compound & space group & case & theory & remark & result \\
\hline
single K atom inserted into an amorphous SiN:H network with 20 at.% H & - & Fermi energy at midgap & DD-PBE0 on r2SCAN geometries & not checked against measurements; the glass is a bond-switching model; the guest binds to a flaw of the glass in some cells & most stable charge state 1 e \\
added Ca atom in a-SiO2 & - & Fermi energy at midgap & r2SCAN+rVV10 on r2SCAN geometries & not checked against measurements; a learned potential made the glass & most stable charge state 2 e \\
Ru atom inserted into amorphous SiOCN containing 11% H & - & Fermi energy at midgap & r2SCAN+rVV10 on r2SCAN geometries & not checked against measurements; the glass is a bond-switching model & most stable charge state 0.00 e \\
a-C:H (36% H) containing one added La atom & - & Fermi energy at midgap & r2SCAN+rVV10 on r2SCAN geometries & not checked against measurements; the glass is a bond-switching model; no lower charge was tried & most stable charge state 0.00 e \\
an extra Al atom in amorphous TiSi2O6 & - & Fermi level at mid-gap & PBEsol on r2SCAN geometries & not checked against measurements; a learned potential made the glass; the cell was lower at charge +2, which isn't counted & most stable charge state 3 e \\
GaAs & F-43m & copper interstitial at the As-core 30-degree Shockley partial, Burgers vector 1/6⟨112⟩, line along ⟨110⟩, glide plane (111), core structure: glide set, with its core atoms paired along the line, one defect per 16.0 Å of line & HSE06 on r2SCAN geometries & not checked against measurements & most stable charge state (at the core, Fermi level at mid-gap) -1 e; most stable charge state (in the bulk, Fermi level at mid-gap) 1 e \\
added La atom in a-SiO2 & - & Fermi energy at midgap & r2SCAN+rVV10 on r2SCAN geometries & not checked against measurements; a learned potential made the glass & most stable charge state 1 e \\
added In atom in a-Al3O3N & - & Fermi energy at midgap & r2SCAN+rVV10 on r2SCAN geometries & not checked against measurements; a learned potential made the glass & most stable charge state 1 e \\
added K atom in a-WO3 & - & Fermi energy at midgap & r2SCAN+rVV10 on r2SCAN geometries & not checked against measurements; a learned potential made the glass & most stable charge state 1 e \\
added Ru atom in a-AlN & - & Fermi energy at midgap & DD-PBE0 on r2SCAN geometries & not checked against measurements; a learned potential made the glass & most stable charge state 0.00 e \\
extra Ca atom in FSG dielectric (SiOF) (7% F) & - & Fermi energy at midgap & HSE06 on r2SCAN geometries & not checked against measurements; the glass is a bond-switching model & most stable charge state 2 e \\
interstitial Zn in organosilicate glass (SiCOH) with a CH3/Si ratio of 2/3 & - & Fermi energy at midgap & r2SCAN+rVV10 on r2SCAN geometries & not checked against measurements; the glass is a bond-switching model; no lower charge was tried & most stable charge state 0.00 e \\
sp²-bonded a-BN with one extra K atom & - & Fermi energy at midgap & PBEsol on r2SCAN geometries & not checked against measurements; the glass is a bond-switching model; the guest binds to a flaw of the glass in some cells; this method may prefer other sites & most stable charge state 1 e \\
extra sodium atom in amorphous SiOₓ where x = 1.75 & - & Fermi energy at midgap & DD-PBE0 on r2SCAN geometries & not checked against measurements; the glass is a bond-switching model & most stable charge state 1 e \\
added In atom in a-Si3N4 & - & Fermi energy at midgap & HSE06 on r2SCAN geometries & not checked against measurements; a learned potential made the glass; the guest binds to a flaw of the glass in some cells & most stable charge state 1 e \\
added Mo atom in a-Si2N2O & - & Fermi energy at midgap & HSE06 on r2SCAN geometries & not checked against measurements; a learned potential made the glass; no lower charge was tried; the guest binds to a flaw of the glass in some cells & most stable charge state 0.00 e \\
In_i in a-SiCN:H ([H] = 39 at.%) & - & Fermi energy at midgap & DD-PBE0 on r2SCAN geometries & not checked against measurements; the glass is a bond-switching model & most stable charge state 1 e \\
an extra In atom in organosilicate glass (SiCOH) with two methyl groups to three Si & - & Fermi level at mid-gap & HSE06 on r2SCAN geometries & not checked against measurements; the glass is a bond-switching model & most stable charge state 1 e \\
added Zn atom in a-In2O3 & - & Fermi energy at midgap & PBEsol on r2SCAN geometries & not checked against measurements; a learned potential made the glass & most stable charge state 2 e \\
an extra Cu atom in amorphous SrTiO3 & - & Fermi level at mid-gap & HSE06 on r2SCAN geometries & not checked against measurements; a learned potential made the glass & most stable charge state 1 e \\
Ge & Fd-3m & Ga replacing Ge at the 90° Lomer dislocation, Burgers vector 1/2⟨110⟩, line along ⟨110⟩, glide plane (001), core structure: 5/7 ring, one defect per 16.1 Å of line & HSE06 on r2SCAN geometries & not checked against measurements; an electronic state is unsure; the crystal between the cell's cores is strongly sheared & most stable charge state (at the core, Fermi level 12% of the way up the gap) -1 e; most stable charge state (in the bulk, Fermi level 12% of the way up the gap) -1 e \\
an extra Li atom in amorphous SiOCN with 11% H & - & Fermi level at mid-gap & r2SCAN & not checked against measurements; the glass is a bond-switching model & most stable charge state 1 e \\
interstitial Mo atom in a-SiO2 with an OH:Si ratio of 1:6 & - & Fermi energy at midgap & r2SCAN+rVV10 on r2SCAN geometries & not checked against measurements; the glass is a bond-switching model; no lower charge was tried & most stable charge state 1 e \\
an extra Na atom in amorphous ZrO2 & - & Fermi level at mid-gap & r2SCAN & not checked against measurements; a learned potential made the glass & most stable charge state 1 e \\